{"formula": "TiSiC2", "sg": "R3m, no. 160", "xc": "PBEsol+DMFT", "long-time d-shell moment in the paramagnet (maximum over sites) [Bohr magnetons]": 0.025, "largest instantaneous d-shell magnetic moment [Bohr magnetons]": 1.463}
{"formula": "VNiIrPt", "sg": "Pmmm", "xc": "r2SCAN+rVV10", "average volume per atom [Å^3/atom]": 13.1}
{"formula": "SrAg5", "sg": "P6/mmm", "case": "+3% biaxial strain in the (11-20) plane, other dimensions held", "xc": "CHGNet 0.3.0 (machine-learned potential)", "lowest Γ-point phonon frequency excluding acoustic modes (imaginary reported as negative) [1/cm]": 20.60}
{"formula": "GeSi8C", "sg": "R3m, no. 160", "xc": "PET-OMat-S (machine-learned potential)", "elastic stiffness c44 [GPa]": 55.16, "Poisson's ratio (Voigt–Reuss–Hill average)": 0.238, "Vickers hardness (empirical model) [GPa]": 8.559, "longitudinal sound speed in the polycrystalline material [km s⁻¹]": 7.737, "transverse sound velocity vt of the polycrystalline aggregate [km s⁻¹]": 4.535, "θD from elastic constants [K]": 564.6}
{"formula": "Fe3Mo3Ge2", "sg": "R32", "xc": "DFT-PBEsol", "bulk modulus B0 [GPa]": 203}
{"formula": "Hf2SnPtSe8", "sg": "P2/m", "xc": "r2SCAN+D3(BJ)", "distance from selenium to the closest atom in its first coordination shell [Å]": 2.542, "longest Se–X distance (X = first-shell neighbor) [Å]": 2.710}
{"formula": "CaRhCoP2", "sg": "I-4m2", "case": "+1.5% shear strain between [110] and [001]", "xc": "PBEsol+DMFT", "long-time d-shell moment in the paramagnet (maximum over sites) [Bohr magnetons]": 0.454, "largest instantaneous d-shell magnetic moment [Bohr magnetons]": 1.427, "quasiparticle mass enhancement": 1.584}
{"formula": "HfZr3STe7", "sg": "P3m1, no. 156", "xc": "SCAN+rVV10", "average volume per atom [Å^3/atom]": 29.8}
{"formula": "In2Al3As3P2", "sg": "R3m, no. 160", "case": "biaxially strained by -0.5% in the (0001) plane", "xc": "RS-DDH", "calculated smallest direct gap [eV]": 2.086}
{"formula": "PtCu2Al", "sg": "P2/m, no. 10", "xc": "rev-vdW-DF2", "remark": "doubtful: it includes the strain energy of another functional's geometry", "E_form [eV per atom]": -0.40}
{"formula": "trimanganese silicide", "sg": "Pm-3m, no. 221", "case": "fixed Mn3Ge cell", "xc": "DFT-PBEsol", "magnetization M [μB/atom]": 1.24}
{"formula": "Sn3S4Se2", "sg": "P3m1, no. 156", "xc": "MS-PBEl", "direction-averaged hole mass mh (harmonic mean) [m₀]": 0.598}